DFT results

## the transition state of the gas-phase protolysis SnCl2 + HI → SnClI + HCl, singlet path
ωB97X-D3(BJ) results
r(Sn–Cl) for the bond being broken: 2.54 Å
Mayer bond order (MBO) of the Sn–Cl bond being broken: 0.65
r(H–I) for the bond being broken: 1.77 Å
Mayer bond order (MBO) of the H–I bond being broken: 0.63
Sn-I distance (forming bond): 2.96 Å
Mayer bond order of the developing tin–iodine bond: 0.55

## first-order saddle point on the gas-phase ligand-exchange pathway from Sn(C2H5)Cl3 + Zn(C2H5)2 to Sn(C2H5)2Cl2 + Zn(C2H5)Cl, singlet pathway
ωB97X-D3(BJ) results
r(Sn–Cl) for the bond being broken: 2.37 Å
Mayer bond order (MBO) of the Sn–Cl bond being broken: 0.84
r(Zn–C) for the bond being broken: 2.02 Å
Mayer bond order (MBO) of the Zn–C bond being broken: 0.76
Sn-C distance (forming bond): 2.77 Å
Mayer bond order of the developing tin–carbon bond: 0.28

## product adduct in the gas-phase ligand-exchange reaction of SnCl2 with BBr3 to give SnBrCl and BBr2Cl, spin singlet
ωB97X-D3(BJ) results
distance between the Sn and Cl atoms whose bond is broken in the reaction: 3.51 Å
Mayer bond order for the tin–chlorine bond that undergoes cleavage in the reaction: 0.04
distance between the B and Br atoms whose bond is broken in the reaction: 2.09 Å
Mayer bond order for the boron–bromine bond that undergoes cleavage in the reaction: 0.89
d(Sn–Br) for the bond formed by the reaction: 2.74 Å
Sn–Br Mayer BO (bond made in the reaction): 0.53